[HISS] interstitial H near the interface of amorphous ZrO2 on amorphous Al2O3, 4.2 Å into the amorphous ZrO2 from interface 2, bonded to 1 O at charge +1, bonded to 2 Zr at charge -2 (remark: one site in one model; the same calculation in HSE06 missed its lab check): transition level above valence band of amorphous ZrO2 (+1/-1) = 4.13 eV
[HISS] O-vacancy defect near the interface of an amorphous ZrO2 film on amorphous SiO2, z = 1.2 Å into amorphous ZrO2, with z = 0 at interface 1 (remark: one site in one model; a metastable level in HSE06; the same calculation in HSE06 missed its lab check): transition level above valence band of amorphous ZrO2 (+1/0) = 4.34 eV